First-principles data

crystal	symmetry	case	functional	remark	result
cubic Cl6 Cs1 Ir1 Na1 Rb1	F-43m	-	DFT (PBEsol)	-	one-third of the trace of the high-frequency dielectric tensor 3.287; n$_∞$ (orientational average) 1.813; optical birefringence (extraordinary minus ordinary) 0.000
BaCaScNbO$_6$	F-43m	-	DFT (LDA)	-	one-third of the trace of the high-frequency dielectric tensor 5.226; n$_∞$ (orientational average) 2.286; optical birefringence (extraordinary minus ordinary) 0.000
Be$_3$HgTe$_4$	P-43m	biaxially strained by +3% in the (110) plane, cell otherwise fixed	DFT (PBEsol)	doubtful	one-third of the trace of the high-frequency dielectric tensor 9.307; n$_∞$ (orientational average) 3.051
SrTiP2O8	C2/m	-	SOGGA	-	one-third of the trace of the high-frequency dielectric tensor 3.623; n$_∞$ (orientational average) 1.903